DFT results

* Ni5CuAl4 (space group P4/mmm): PBEsol heat of formation -0.56 eV/atom
* scheelite-type zirconium silicate: HSE06 calculated Eg (direct) 6.154 eV, median photon energy of the optical transitions 11.62 eV